Calculated properties

clean (010) surface of orthorhombic NiSi (Pnma, b < a and b < c), MoO2Cl2 adsorbed on a full inhibitor layer of aniline (bound by aniline → C6H6N* + H*; 2.7 per nm²), 1.13 nm² surface unit cell / r2SCAN+rVV10 (remark: not checked against measurements; the slab has a lower form) / energy of molecular adsorption, with negative values meaning bound: -3.10 eV
clean (111) surface of copper, dicobalt hexacarbonyl tert-butylacetylene adsorbed, 1.48 nm² surface unit cell / rev-vdW-DF2//r2SCAN+rVV10 (remark: this method missed its lab check on desorption; a lower, reacted state exists; the adsorbed molecule has a nearly broken bond) / energy of molecular adsorption, with negative values meaning bound: -0.77 eV
pristine TiN(100), bis(acetylacetonato)dicarbonylruthenium adsorbed on a full inhibitor layer of bis(dimethylamino)dimethylsilane (bound by SiMe2(NMe2)2 → SiC4H12N* + C2H6N*; 1.1 per nm²), less one molecule per cell,, 1.78 nm² surface unit cell / r2SCAN+rVV10 (remark: not checked against measurements) / energy of molecular adsorption, with negative values meaning bound: -4.27 eV
clean (110) surface of tungsten, tetrakis(dimethylamido)hafnium adsorbed on a full inhibitor layer of butanethiol (bound by BuSH → C4H9S* + ½ H2; 6.1 per nm²), less one molecule per cell,, 1.48 nm² surface unit cell / optB88-vdW//r2SCAN+rVV10 (remark: not checked against measurements; the reference layer relaxed to a lower form) / energy of molecular adsorption, with negative values meaning bound: -0.87 eV
clean (0001) surface of ruthenium, tricarbonyl(trimethylenemethane)ruthenium adsorbed on a full inhibitor layer of (dimethylamino)dimethyl(3,3,3-trifluoropropyl)silane (bound by SiMe2(C2H4CF3)(NMe2) → SiC7H15NF3* + ½ H2; 1.9 per nm²), less one molecule per cell,, 1.57 nm² surface unit cell / optB88-vdW//r2SCAN+rVV10 (remark: not checked against measurements) / energy of molecular adsorption, with negative values meaning bound: -1.10 eV
methylated amorphous SiO2 (a model of SiOCH), with 2.8 Si-CH3 and 1.4 OH per nm², dicobalt hexacarbonyl tert-butylacetylene adsorbed, 1.45 nm² cell / HSE06-D3(BJ)//r2SCAN+rVV10 (remark: not checked against measurements; one patch of a glass that a learned potential made; the slab may have a lower form) / energy of molecular adsorption, with negative values meaning bound: -0.85 eV
(001)-oriented monoclinic HfO<sub>2</sub> with an aminated surface of 3.8 NH<sub>2</sub> bridges and 3.8 OH bridges per nm², MoO2Cl2 adsorbed, 1.06 nm² surface unit cell / r2SCAN+rVV10 (remark: not checked against measurements; the slab has a lower form) / energy of molecular adsorption, with negative values meaning bound: -1.92 eV
clean (0001) surface of cobalt, H2 adsorbed on a full inhibitor layer of ethanol (bound by EtOH → C2H5O* + ½ H2; 5.4 per nm²), 1.47 nm² surface unit cell / RPBE//r2SCAN+rVV10 (remark: r2SCAN+rVV10 missed its lab check on layers' densities and losses; a bond of the adsorbed molecule is much longer than in the gas) / energy of molecular adsorption, with negative values meaning bound: 0.27 eV
clean (110) surface of molybdenum, MoF6 adsorbed on a full inhibitor layer of 3-hexyne (bound by hexyne → C6H9* + ½ H2; 3.3 per nm²), less one molecule per cell,, 1.54 nm² surface unit cell / optB88-vdW//r2SCAN+rVV10 (remark: not checked against measurements) / energy of molecular adsorption, with negative values meaning bound: -3.06 eV
amorphous Al<sub>2</sub>O<sub>3</sub> with 7.2 OH per 100 Å² of surface, MoCl5 adsorbed on a full inhibitor layer of (dimethylamino)dimethyl(3,3,3-trifluoropropyl)silane (bound by SiMe2(C2H4CF3)(NMe2) + H* → SiC5H10F3* + C2H7N; 1.8 per nm²), less one molecule per cell,, 1.11 nm² surface unit cell / HSE06-D3(BJ)//r2SCAN+rVV10 (remark: not checked against measurements; one patch of a glass that a learned potential made; the slab has a lower form) / energy of molecular adsorption, with negative values meaning bound: -2.26 eV
OH/H-terminated Si(100)-(2×1) (one of each per dimer, all OH on the same side of the dimer row), tricarbonyl(trimethylenemethane)ruthenium adsorbed, 1.18 nm² surface unit cell / HSE06-D3(BJ)//r2SCAN+rVV10 (remark: not checked against measurements) / energy of molecular adsorption, with negative values meaning bound: -0.62 eV
bare tetragonal W<sub>2</sub>N(001) (β-Mo<sub>2</sub>N structure type), tricarbonyl(trimethylenemethane)ruthenium adsorbed, 1.46 nm² surface unit cell / RPBE//r2SCAN+rVV10 (remark: not checked against measurements; its electronic state is in doubt; the adsorbed molecule has a nearly broken bond; the slab has a lower form) / energy of molecular adsorption, with negative values meaning bound: -1.41 eV